{"compound": "CuBiP2Se6", "space_group": "R-3, No. 148", "method": "HSE06, on the structure from r2SCAN+rVV10", "HSE06 electronic dielectric constant": 8.55}